Computed values

formula, system, theory, remark, result
neutral He atom interacting with a neutral Fe atom in vacuum, "lowest electronic state found, head-on collision, vs. center-of-mass energy", scalar-relativistic PBE0, not checked against measurements, distance of closest approach at 1000 eV 0.219 Å; distance of closest approach at 3000 eV 0.1178 Å
neutral Mg atom interacting with a neutral Re atom in vacuum, "lowest electronic state found, head-on collision, vs. center-of-mass energy", scalar-relativistic ωB97M-V, "not checked against measurements; lacks spin-orbit coupling, which matters here", distance of closest approach at 1 eV 2.347 Å; distance of closest approach at 3 eV 2.010 Å; distance of closest approach at 10 eV 1.621 Å; distance of closest approach at 30 eV 1.315 Å; distance of closest approach at 100 eV 1.022 Å
an isolated pair of neutral Sb and Hf atoms, "lowest electronic state found, head-on collision, by centre-of-mass energy", scalar-relativistic Hartree-Fock, "not checked against measurements; lacks spin-orbit coupling, which matters here", distance of closest approach at 1 eV 2.278 Å; distance of closest approach at 3 eV 2.102 Å; distance of closest approach at 10 eV 1.856 Å; distance of closest approach at 30 eV 1.577 Å; distance of closest approach at 100 eV 1.259 Å
an isolated pair of neutral Fe and Nb atoms, "lowest electronic state found, head-on collision, by centre-of-mass energy", scalar-relativistic MP2, not checked against measurements, distance of closest approach at 100 eV 0.982 Å; distance of closest approach at 300 eV 0.792 Å; distance of closest approach at 1000 eV 0.594 Å; distance of closest approach at 3000 eV 0.4131 Å
neutral I atom interacting with a neutral Ir atom in vacuum, "lowest electronic state found, head-on collision, vs. center-of-mass energy", scalar-relativistic PBE0, not checked against measurements, distance of closest approach at 300 eV 1.018 Å; distance of closest approach at 1000 eV 0.764 Å; distance of closest approach at 3000 eV 0.563 Å
neutral Rb atom interacting with a neutral La atom in vacuum, "lowest electronic state found, head-on collision, vs. center-of-mass energy", scalar-relativistic LDA, not checked against measurements, distance of closest approach at 1 eV 2.414 Å; distance of closest approach at 3 eV 2.204 Å; distance of closest approach at 10 eV 1.906 Å; distance of closest approach at 30 eV 1.595 Å; distance of closest approach at 100 eV 1.257 Å; distance of closest approach at 300 eV 0.961 Å
neutral K atom interacting with a neutral Rh atom in vacuum, "lowest electronic state found, head-on collision, vs. center-of-mass energy", scalar-relativistic ωB97M-V, not checked against measurements, distance of closest approach at 1 eV 1.811 Å; distance of closest approach at 3 eV 1.685 Å; distance of closest approach at 10 eV 1.498 Å; distance of closest approach at 30 eV 1.283 Å; distance of closest approach at 100 eV 1.023 Å; distance of closest approach at 300 eV 0.803 Å
neutral Na atom interacting with a neutral Zn atom in vacuum, "lowest electronic state found, head-on collision, vs. center-of-mass energy", scalar-relativistic r²SCAN, not checked against measurements, distance of closest approach at 1000 eV 0.4325 Å; distance of closest approach at 3000 eV 0.2851 Å
an isolated pair of neutral Ga and Ag atoms, "lowest electronic state found, head-on collision, by centre-of-mass energy", scalar-relativistic MP2, not checked against measurements, distance of closest approach at 1 eV 1.839 Å; distance of closest approach at 3 eV 1.743 Å; distance of closest approach at 10 eV 1.567 Å; distance of closest approach at 30 eV 1.356 Å; distance of closest approach at 100 eV 1.105 Å; distance of closest approach at 300 eV 0.866 Å
neutral Cd atom interacting with a neutral Lu atom in vacuum, "lowest electronic state found, head-on collision, vs. center-of-mass energy", scalar-relativistic CCSD(T), not checked against measurements, distance of closest approach at 1 eV 2.393 Å; distance of closest approach at 3 eV 2.152 Å; distance of closest approach at 10 eV 1.821 Å; distance of closest approach at 30 eV 1.513 Å; distance of closest approach at 100 eV 1.208 Å
neutral Ga atom interacting with a neutral Se atom in vacuum, "lowest electronic state found, head-on collision, vs. center-of-mass energy", scalar-relativistic r²SCAN, not checked against measurements, distance of closest approach at 1000 eV 0.588 Å; distance of closest approach at 3000 eV 0.4093 Å
neutral Ar atom interacting with a neutral Ru atom in vacuum, "lowest electronic state found, head-on collision, vs. center-of-mass energy", scalar-relativistic LDA, not checked against measurements, distance of closest approach at 1 eV 1.951 Å; distance of closest approach at 3 eV 1.778 Å; distance of closest approach at 10 eV 1.542 Å; distance of closest approach at 30 eV 1.293 Å; distance of closest approach at 100 eV 1.022 Å; distance of closest approach at 300 eV 0.798 Å
isolated neutral N–N atom pair, "lowest electronic state found, head-on collision, vs. center-of-mass energy", scalar-relativistic PBE0, not checked against measurements, distance of closest approach at 1000 eV 0.2187 Å; distance of closest approach at 3000 eV 0.1189 Å
an isolated pair of neutral Cs and W atoms, "lowest electronic state found, head-on collision, by centre-of-mass energy", scalar-relativistic MP2, "not checked against measurements; lacks spin-orbit coupling, which matters here", distance of closest approach at 1 eV 2.334 Å; distance of closest approach at 3 eV 2.118 Å; distance of closest approach at 10 eV 1.845 Å; distance of closest approach at 30 eV 1.583 Å; distance of closest approach at 100 eV 1.285 Å
neutral Mo atom interacting with a neutral Hg atom in vacuum, "lowest electronic state found, head-on collision, vs. center-of-mass energy", scalar-relativistic ωB97M-V, not checked against measurements, distance of closest approach at 1000 eV 0.738 Å; distance of closest approach at 3000 eV 0.539 Å
neutral S atom interacting with a neutral Rh atom in vacuum, "lowest electronic state found, head-on collision, vs. center-of-mass energy", scalar-relativistic ωB97M-V, not checked against measurements, distance of closest approach at 1000 eV 0.547 Å; distance of closest approach at 3000 eV 0.3746 Å